DFT results

Compound  Case  Method  Remark  E_seg relative to an interstitial site in bulk Cu (negative if bound) [eV]
nitrogen impurity at the CSL Σ9 (221)[1-10] symmetric tilt boundary in fcc copper  replacing Cu at the grain-boundary plane, solute density 1/0.77 nm⁻²  r²SCAN  this method missed its lab check  -0.14
N at the coincidence interface of Cu(111) with N-terminated WC-type TaN(0001)  substituting for Cu 1.9 Å from the interface plane, one solute atom per 0.66 nm², matched at 4:3 surface cells, rotated by 30°, TaN strained by -0.6% and -0.6%  r²SCAN  not checked against measurements; an idealized interface, with no sites tried inside the TaN; the solute relaxes over 1 Å off that site  0.09